With HSE06, we obtain for a near-interface Si vacancy at nitrided SiO2 on the polar faces of 4H-SiC (5.8 Å into the 4H-SiC from interface 1, the Si face, (0001), of 4H-SiC against nitrided SiO2, at a site bonded to 4 C) (remark: one site in one model; this method missed its lab check) an ε_vert(-1 → -2) − E_VBM of 4H-SiC of 2.72 eV, an E(q = -2, geometry of q = -1) − E(q = -2, relaxed geometry) of 0.42 eV, an ε_vert(-2 → -1) − E_VBM of 4H-SiC of 1.95 eV, an E(q = -1, geometry of q = -2) − E(q = -1, relaxed geometry) of 0.35 eV and a configuration coordinate displacement ΔQ for the -1/-2 transition of 1.0 amu^½ Å.